First-principles data

Calculations on C8H10O3 in P-1 with r2SCAN+SOC yield a r2SCAN E$_{g}$ w/ SOC of 3.52 eV. Calculations on C$_{14}$H$_{16}$N$_{2}$O$_{4}$ in Pc with r2SCAN+SOC yield a r2SCAN E$_{g}$ w/ SOC of 3.29 eV. Calculations on C$_{12}$H$_{10}$N$_{2}$O$_{3}$ in P$\bar{1}$ with r2SCAN+SOC yield a r2SCAN E$_{g}$ w/ SOC of 2.15 eV. Calculations on SnSbBS$_{4}$ in P2$_{1}$ with r2SCAN+SOC yield a r2SCAN E$_{g}$ w/ SOC of 1.80 eV. Calculations on LiInSnF6 in P-31c with r2SCAN+SOC yield a r2SCAN E$_{g}$ w/ SOC of 3.53 eV. Calculations on Cs$_{2}$KSn$_{2}$Br$_{7}$ in I4/mmm with r2SCAN+SOC yield a r2SCAN E$_{g}$ w/ SOC of 0.89 eV. Calculations on K$_{2}$ZnP$_{4}$O$_{12}$ in Cc with r2SCAN+SOC yield a r2SCAN E$_{g}$ w/ SOC of 5.78 eV. Calculations on Sr2ThF8 in I4/mmm with r2SCAN+SOC yield a r2SCAN E$_{g}$ w/ SOC of 7.60 eV.